## half-Heusler MnPtSn (F-43m)
r²SCAN results
unsigned degree of spin polarisation at E_F: 26 %